Computed values

Formula	System	Method	Remark	Result
interstitial P in amorphous Ru₄₆W₂₈N₂₆	relaxed from the largest voids, mean over sites	RPBE on r²SCAN geometries	the same calculation in r2SCAN missed its lab check; a learned potential made the glass; the glass settled further at some sites; single hops understate the barrier to diffusion	lowest barrier for a single hop 0.82 eV; solution energy at the transition state of the lowest-barrier hop (bulk P reference) 0.32 eV
an extra Ge atom in amorphous Zr41Si11N48	relaxed from the largest voids, mean over sites	PBEsol on r²SCAN geometries	the same calculation in r2SCAN missed its lab check; a learned potential made the glass; single hops understate the barrier to diffusion	lowest barrier for a single hop 1.13 eV